First-principles data

Ge substituting for Si in CaRuPtSi2 (I-4m2) (1 in 10) was studied in r²SCAN+SOC, where its density of states within about 0.4 eV of the Fermi level equals 0.322 states/eV per atom.
Within HSE06 hybrid DFT, Ag8Cu (P-3m1) is found to have a density of states within about 0.4 eV of the Fermi level of 0.222 states/eV per atom.
AlCu3Ti2W10 (Fmm2) was studied in r2SCAN meta-GGA, where its density of states within about 0.4 eV of the Fermi level equals 0.913 states/eV per atom and its energy of mixing from TiW5Al2 and TiW5Cu2 in the P-4m2 structure equals 12.61 meV/atom.
Within rev-vdW-DF2, LaP2Rh2 (P4/nmm) is found to have a density of states within about 0.4 eV of the Fermi level of 0.523 states/eV per atom.
Niobium at the molybdenum position in Cr3Si-type Mo3Pt (1 in 24) was studied in rMS-RPBEl, where its density of states within about 0.4 eV of the Fermi level equals 0.986 states/eV per atom.
Ga2Mg6Sr (P4/mmm) was studied in r²SCAN+D4, where its density of states within about 0.4 eV of the Fermi level equals 0.362 states/eV per atom.
NiAs-type IrSn (P63/mmc) was studied in r²SCAN+D3(BJ)-ATM, where its density of states within about 0.4 eV of the Fermi level equals 0.390 states/eV per atom.
A neutral Ni vacancy (next to 4 Co, 4 Mn and 4 Ni) in Mn2Co3Ni3 (P4mm) (32-atom cell) was studied in DFT (PBEsol) (remark: doubtful), where its density of states within about 0.4 eV of the Fermi level equals 1.244 states/eV per atom, its spin polarisation near the Fermi level equals 49.81 %, its net spin moment of the cell equals 13.82 μB and its largest spin moment on one atom equals 2.960 μB.
Within DFT (PBEsol), In5N3P2 (R3m) (remark: doubtful: it relaxed to a cell whose proportions differ from the given one's by over 8%) is found to have a density of states within about 0.4 eV of the Fermi level of 0.090 states/eV per atom.
Within DFT (PBEsol), aluminum at the germanium position (site 1 of 2) in Ba4Ge2O (P21/m) (1 in 8) is found to have a density of states within about 0.4 eV of the Fermi level of 0.470 states/eV per atom.
Cadmium at the magnesium position in Ge4Ir3La2Mg (P-4m2) (1 in 4) was studied in BEEF-vdW, where its density of states within about 0.4 eV of the Fermi level equals 0.612 states/eV per atom.
Within r2SCAN meta-GGA, gallium at the aluminum position (12-fold site) in Al5CaRh (P4/mmm) (1 in 20) (remark: doubtful) is found to have a density of states within about 0.4 eV of the Fermi level of 0.327 states/eV per atom.
Within SCAN+rVV10, C2P2Ti3V (P3m1) is found to have a density of states within about 0.4 eV of the Fermi level of 0.433 states/eV per atom.
Co7Ge6Ti4 (Im-3m) was studied in r2SCAN meta-GGA, where its density of states within about 0.4 eV of the Fermi level equals 0.727 states/eV per atom.
Hafnium at the zirconium position in Al5Ni2Zr (C2/m) (1 in 4) was studied in HSE12 (remark: doubtful), where its density of states within about 0.4 eV of the Fermi level equals 0.176 states/eV per atom.
A neutral Mo vacancy in B2 WMo (Pm-3m) (32-atom cell) was studied in r2SCAN meta-GGA, where its density of states within about 0.4 eV of the Fermi level equals 0.473 states/eV per atom.
Within MGGAC, θ-Al2Cu (I4/mcm) is found to have a density of states within about 0.4 eV of the Fermi level of 0.316 states/eV per atom.
Within HSE06 hybrid DFT, a neutral gallium monovacancy (site 1 of 3) in Ga4Ni3RuY2 (P-4m2) (30-atom cell) is found to have a density of states within about 0.4 eV of the Fermi level of 0.431 states/eV per atom.
Iridium at the platinum position (11-fold site) in PPt5Sn (P4/mmm) (1 in 20) was studied in MS-PBEl, where its density of states within about 0.4 eV of the Fermi level equals 0.324 states/eV per atom.
Within HSE12s, fluorine at the oxygen position (3-fold site) in O6ScSr2Zr (C2/m) (1 in 18) is found to have a density of states within about 0.4 eV of the Fermi level of 0.549 states/eV per atom.
Within r2SCAN meta-GGA, β-titanium is found to have a density of states within about 0.4 eV of the Fermi level of 2.179 states/eV per atom.
Within HSE06 hybrid DFT, palladium at the copper position (site 4 of 4) in AlCu11 (P-62m) (1 in 33) (remark: doubtful) is found to have a density of states within about 0.4 eV of the Fermi level of 0.209 states/eV per atom.
Nickel at the cobalt position in CoMoNbTi (F-43m) (1 in 8) was studied in SOGGA, where its density of states within about 0.4 eV of the Fermi level equals 0.769 states/eV per atom.
In substituting for Zn (9-fold site) in Pt2Zn3Ge2 (P63/mmc) (1 in 18) was studied in r²SCAN+SOC, where its density of states within about 0.4 eV of the Fermi level equals 0.269 states/eV per atom.